Calculated properties

At the r2SCAN level, K$_{3}$Fe$_{2}$S$_{4}$ [P$\bar{1}$] shows a net magnetic moment of 0.00 μB per atom. According to r2SCAN, titanium monohydride [P$\bar{3}$m1] has a net magnetic moment of 0.00 μB per atom. According to r2SCAN, NbTc$_{2}$Si [Fm$\bar{3}$m] has a net magnetic moment of 0.00 μB per atom. At the PBE+U level, beryllium ferrite [Fd$\bar{3}$m] shows a net magnetic moment of 0.00 μB per atom. At the r²SCAN+rVV10 level, Rb$_{5}$Sn$_{2}$I$_{3}$ [C2] shows a net magnetic moment of 0.00 μB per atom. At the r2SCAN level, Zn$_{2}$Si$_{2}$As$_{3}$P [C2] shows a net magnetic moment of 0.00 μB per atom. At the r²SCAN+rVV10 level, KIrSe$_{2}$ [R$\bar{3}$m] shows a net magnetic moment of 0.00 μB per atom. At the PBE level, BaAu$_{3}$ [Pm$\bar{3}$m] shows a net magnetic moment of 0.00 μB per atom. According to r²SCAN+U+rVV10, Li$_{2}$MoCl$_{4}$ [P4/mcc] has a net magnetic moment of 0.00 μB per atom. According to r²SCAN+rVV10, Ba$_{4}$S$_{3}$I$_{2}$ [C2/m] has a net magnetic moment of 0.00 μB per atom. According to r2SCAN, Li$_{2}$MgVH$_{6}$ [R3] has a net magnetic moment of 0.30 μB per atom. According to r2SCAN, NaSr$_{3}$TaO$_{6}$ [R$\bar{3}$c] has a net magnetic moment of 0.00 μB per atom. According to PBE, alpha-aluminum fluoride has a net magnetic moment of 0.00 μB per atom. According to r2SCAN, V$_{2}$SiC [P6$_{3}$/mmc] has a net magnetic moment of 0.00 μB per atom. According to PBE, Ta$_{4}$Cu$_{3}$Be$_{2}$Al$_{3}$ [Amm2] has a net magnetic moment of 0.00 μB per atom. According to r²SCAN+rVV10, RbPtP [P-6m2] has a net magnetic moment of 0.00 μB per atom. At the PBE0 level, trigonal Li₂ThF₆ [P321] shows a net magnetic moment of 0.00 μB per atom. According to PBE, tetragonal NdNi₂O₄ [I4₁/a] (remark: 4f moments left out) has a net magnetic moment of 0.14 μB per atom. At the r2SCAN level, TiBeGe [P4/nmm] shows a net magnetic moment of 0.00 μB per atom. According to r2SCAN, ZnAl2S4 [P-42c] has a net magnetic moment of 0.00 μB per atom. According to r²SCAN+U, K$_{2}$Ti$_{4}$F$_{13}$ [I4mm] has a net magnetic moment of 0.00 μB per atom. According to r2SCAN, Tm$_{2}$PtCu$_{3}$ [R$\bar{3}$m] (remark: 4f moments left out) has a net magnetic moment of 0.00 μB per atom. At the r2SCAN level, ThMnH$_{3}$ [P4/mmm] shows a net magnetic moment of 0.00 μB per atom. According to r2SCAN, Y$_{2}$CdO$_{2}$Cl$_{4}$ [P2$_{1}$/m] has a net magnetic moment of 0.00 μB per atom. According to r2SCAN, MnGeF$_{6}$ [R$\bar{3}$] has a net magnetic moment of 0.00 μB per atom. At the r2SCAN level, LiMgGaH6 [P2/c] shows a net magnetic moment of 0.00 μB per atom. At the r²SCAN+rVV10 level, CaFeO$_{2}$(OH) [P$\bar{3}$m1] shows a net magnetic moment of 0.00 μB per atom. According to PBE, IrPb$_{2}$ [I4/mmm] has a net magnetic moment of 0.08 μB per atom. According to r2SCAN, K2NaCuF6 [Fm-3m] has a net magnetic moment of 0.00 μB per atom. According to r²SCAN+D4, NO2 [R3m] has a net magnetic moment of 0.00 μB per atom. At the r2SCAN level, hexagonal indium nitride shows a net magnetic moment of 0.00 μB per atom. At the r2SCAN level, Li$_{2}$Pd$_{2}$O$_{3}$ [P$\bar{1}$] shows a net magnetic moment of 0.00 μB per atom.